Calculated properties

With ωB97M-V/SMD//B3LYP-D4, we obtain for the aqueous species In(OH)2(H2O)–AsH2 (before any attack on the bond shown by the dash) a WBI(In–As_leaving) of 0.94, an IAO charge on the central In atom of 1.33 e, a leaving-arsenic IAO charge of -0.16 e, a HOMO level of -8.872 eV and an E_LUMO (possibly a diffuse state) of 0.272 eV.

With ωB97M-V/SMD//B3LYP-D4, we obtain for the first transition state in the aqueous oxidation of the In-As bond of In(OH)2(H2O)-AsH2 (a cluster model of InAs) by H2O2 with H3O⁺ (3 further explicit waters, etchant at 1 mol/L, its parts already together, multistep oxidation; at this point: As-O forms, O-O breaks and 2 H transfers) (remark: probably too high, as this functional overestimates saddles with a long O-O bond) a WBI(In–As_leaving) of 0.89, an IAO charge on the central In atom of 1.36 e and a leaving-arsenic IAO charge of 0.12 e.